Computed values

BaCoSe2O8 [#148]; PBEsol+DMFT; maximum dynamically screened moment of a d shell in the paramagnetic state 2.863 μ_B; max. instantaneous d moment 2.890 μ_B
dibarium titanate [#14]; PBEsol+DMFT; maximum dynamically screened moment of a d shell in the paramagnetic state 0.000 μ_B; max. instantaneous d moment 1.247 μ_B
MgTl2CoF6 [#225], Pb atom occupying a Tl lattice site, site fraction 1/6; PBEsol+DMFT; maximum dynamically screened moment of a d shell in the paramagnetic state 2.956 μ_B; max. instantaneous d moment 2.964 μ_B
YRhPO [#129], (100) surface, film thickness 7.8 Å; PBEsol+DMFT; maximum dynamically screened moment of a d shell in the paramagnetic state 0.045 μ_B; max. instantaneous d moment 1.201 μ_B; m*/m_band 1.067
η-Mn3N2 [I4/mmm], (110) surface, 7.9 Å film; PBEsol+DMFT (remark: not the ground state); maximum dynamically screened moment of a d shell in the paramagnetic state 4.509 μ_B; max. instantaneous d moment 4.566 μ_B
RhAl5 [#140]; PBEsol+DMFT; maximum dynamically screened moment of a d shell in the paramagnetic state 0.000 μ_B; max. instantaneous d moment 1.110 μ_B
IrCo2 [#164], Ni atom occupying a Co lattice site (site 4 of 4), doped with 12.5% nickel; PBEsol+DMFT (remark: not the ground state); maximum dynamically screened moment of a d shell in the paramagnetic state 0.974 μ_B; max. instantaneous d moment 1.680 μ_B
PdNi4S8 [#216], (001) surface, film thickness 9.4 Å; PBEsol+DMFT; maximum dynamically screened moment of a d shell in the paramagnetic state 0.137 μ_B; max. instantaneous d moment 1.118 μ_B; m*/m_band 1.173
magnesia [#225], Nb atom occupying a Mg lattice site, doped with 6.25% niobium; PBEsol+DMFT; maximum dynamically screened moment of a d shell in the paramagnetic state 2.778 μ_B; max. instantaneous d moment 2.901 μ_B
SrPdMnGe2 [#119], (100) surface, film thickness 6.4 Å; PBEsol+DMFT; maximum dynamically screened moment of a d shell in the paramagnetic state 3.462 μ_B; max. instantaneous d moment 3.605 μ_B
ZrTi2Ir2RhIn3 [#38]; PBEsol+DMFT; maximum dynamically screened moment of a d shell in the paramagnetic state 0.074 μ_B; max. instantaneous d moment 1.586 μ_B; m*/m_band 1.080
CuCd6InO8 [#111], neutral O monovacancy (next to 3 Cd and 1 In), supercell size: 32 atoms; PBEsol+DMFT; maximum dynamically screened moment of a d shell in the paramagnetic state 0.002 μ_B; max. instantaneous d moment 0.154 μ_B